Computed values

Task: estimate the PET-MAD result for the (110) surface of Ba4ZnO [P4/nmm].
Answer: machine learning force field (MLFF) energy of nondissociative NH3 adsorption at MLFF-relaxed geometries -0.55 eV

Q: What does PET-MAD give for the (110) surface of Co9Se6S2 [Fm-3m]?
A: The machine learning force field (MLFF) energy of nondissociative NH3 adsorption at MLFF-relaxed geometries is -1.14 eV.